Computed values

According to PET-OMAD-S (machine-learned potential), chalcopyrite magnesium silicon nitride (I-42d) (+3% biaxial strain in the (001) plane) has a strain energy of 8.779 meV per atom and an average in-plane stress (σ_xx + σ_yy)/2 (tensile > 0) of 4.248 GPa.
According to GGA-PBEsol, Li2InI3 (P-4m2) (at 4 GPa) (remark: without LO-TO splitting) has a highest Γ-point phonon frequency of 437 1/cm.